Computed values

formula	theory	theoretical energy band gap [eV]
olivine-type LiScGeO4	hybrid DFT (HSE06)	5.9